Calculated properties

Q: What does HSE06 give for the Ti-C pair (Ti$_{Si}$–C$_{i}$) in 4H-carborundum (No. 186) (in its lowest form at each charge) (remark: not checked against measurements)?
A: The relaxation volume (charge 0) is 15.1 Å³, the slope of the formation energy with tensile biaxial strain in the (001) plane (charge 0) is -540 meV/%, the slope of the formation energy with tensile strain under uniaxial stress along [100] (charge 0, minimum over orientations) is -261 meV/% and the slope of the formation energy with tensile strain under uniaxial stress along [100] (charge 0, maximum over orientations) is -118 meV/%.

Task: estimate the HSE06 result for Al on Zr's site next to Ga on Zr's site in monoclinic ZrO2 (P21/c) (in its lowest form at each charge) (remark: not checked against measurements).
Answer: relaxation volume (charge 0) -4.4 Å³, slope of the formation energy with tensile biaxial strain in the (001) plane (charge 0) 221 meV/% and slope of the formation energy with tensile strain under uniaxial stress along [100] (charge 0) 71 meV/%